amorphous In-Ga mixed oxide with a molar In-to-Ga ratio of 1:2, Ga atom (bonded to 4 O; 3.70 Å from the defect) at an O vacancy holding two H (charge +2; as one H on metal and a hydroxyl; the missing O was bonded to 1 In and 2 Ga; nearest metals Ga at 1.8 Å, In at 2.1 Å, Ga at 2.2 Å, In at 3.3 Å and Ga at 3.6 Å) by LAK on r2SCAN geometries (remark: such values missed their lab check; a learned potential made the glass; the structure isn't a minimum in HSE06) → C_Q(⁷¹Ga) -12.5 MHz
InGaZnO$_4$ quenched into the amorphous state at 3 K ps⁻¹, Ga atom (bonded to 5 O; 3.07 Å from the defect) at interstitial H (charge +1; as a hydroxyl; nearest metals Zn at 2.4 Å, In at 2.7 Å, Zn at 2.9 Å, Ga at 3.0 Å and Zn at 3.0 Å) by HSE06 on r2SCAN geometries (remark: such values missed their lab check; a learned potential made the glass; includes a lasting rearrangement of the glass) → C_Q(⁷¹Ga) -6.1 MHz
amorphous InGaZnO_x (In/Ga/Zn molar ratio 1/3/2), Ga atom (bonded to 4 O; 3.34 Å from the defect) at interstitial H (charge +1; as a hydroxyl; nearest metals Zn at 2.5 Å, In at 2.7 Å, Zn at 2.8 Å, Ga at 3.0 Å and Zn at 3.0 Å) by LAK on r2SCAN geometries (remark: such values missed their lab check; a learned potential made the glass) → C_Q(⁷¹Ga) 24.7 MHz
amorphous InGaZnO_x (In/Ga/Zn molar ratio 1/4/1), Ga atom (bonded to 5 O at 1.87 to 2.02 Å), defect-free, melt-quenched sample 1 by DFT-r2SCAN (remark: such values missed their lab check; a learned potential made the glass) → C_Q(⁷¹Ga) 14.4 MHz, quadrupolar asymmetry parameter η$_Q$ 0.46
amorphous In-Ga-Zn oxide (In:Ga:Zn = 3:1:2), Ga atom (bonded to 5 O at 1.85 to 2.06 Å), defect-free, quenched sample 7 by HSE06 on r2SCAN geometries (remark: such values missed their lab check; a learned potential made the glass) → C_Q(⁷¹Ga) -11.8 MHz
amorphous In-Ga-Zn oxide (In:Ga:Zn = 2:2:1), Ga atom (bonded to 5 O at 1.84 to 2.24 Å), defect-free, quenched sample 1 by r2SCAN with semicore states (remark: such values missed their lab check; a learned potential made the glass) → C_Q(⁷¹Ga) -18.8 MHz
amorphous InGaZnO_x (In/Ga/Zn molar ratio 3/1/1), Ga atom (bonded to 4 O; 3.75 Å from the defect) at interstitial H (charge +1; as a hydroxyl; nearest metals Zn at 2.4 Å, Zn at 2.4 Å, In at 2.6 Å, Zn at 2.8 Å and Zn at 2.9 Å) by LAK on r2SCAN geometries (remark: such values missed their lab check; a learned potential made the glass) → C_Q(⁷¹Ga) -24.1 MHz
amorphous form of Ga$_2$O$_3$, Ga atom (bonded to 4 O; 3.93 Å from the defect) at an O vacancy (charge 0; the missing O was bonded to 2 Ga; nearest metals Ga at 1.3 Å, Ga at 1.6 Å, Ga at 3.0 Å, Ga at 3.5 Å and Ga at 3.7 Å) by DFT-r2SCAN (remark: such values missed their lab check; a learned potential made the glass; includes a lasting rearrangement of the glass) → C_Q(⁷¹Ga) -19.3 MHz, quadrupolar asymmetry parameter η$_Q$ 0.40
amorphous In-Ga mixed oxide with a molar In-to-Ga ratio of 3:1, Ga atom (bonded to 4 O at 1.80 to 1.90 Å), defect-free, melt-quenched sample 3 by LAK on r2SCAN geometries (remark: such values missed their lab check; a learned potential made the glass) → C_Q(⁷¹Ga) 20.6 MHz
amorphous Ga-Zn mixed oxide with a molar Ga-to-Zn ratio of 2:1, Ga atom (bonded to 5 O; 3.84 Å from the defect) at an O vacancy holding two H (charge +2; as one H on metal and a hydroxyl; the missing O was bonded to 3 Ga; nearest metals Ga at 1.6 Å, Ga at 2.0 Å, Ga at 2.3 Å, Zn at 3.1 Å and Ga at 3.2 Å) by HSE06 on r2SCAN geometries (remark: such values missed their lab check; a learned potential made the glass) → C_Q(⁷¹Ga) -19.7 MHz
amorphous In-Ga-Zn oxide (In:Ga:Zn = 2:1:2), Ga atom (bonded to 4 O; to 5 O without the defect; 3.83 Å from the defect) at interstitial H (charge -1; as a hydroxyl; nearest metals Zn at 2.3 Å, In at 2.5 Å, Zn at 2.5 Å, In at 2.6 Å and Ga at 2.7 Å) by LAK on r2SCAN geometries (remark: such values missed their lab check; a learned potential made the glass; it may ionize in a larger cell; metals trap two of the electrons, and in HSE06 such forms are almost never as stable as charge +1; includes a lasting rearrangement of the glass) → C_Q(⁷¹Ga) 18.7 MHz
amorphous In-Ga-Zn oxide (In:Ga:Zn = 2:3:1), Ga atom (bonded to 4 O; 3.71 Å from the defect) at an O vacancy holding one H (charge +1; as H on metal; the missing O was bonded to 1 In, 2 Ga and 1 Zn; nearest metals Ga at 2.0 Å, Ga at 2.2 Å, Zn at 2.2 Å, In at 2.6 Å and Ga at 2.9 Å) by HSE06 on r2SCAN geometries (remark: such values missed their lab check; a learned potential made the glass; includes a lasting rearrangement of the glass; the sign means little, as η is near 1) → C_Q(⁷¹Ga) 7.7 MHz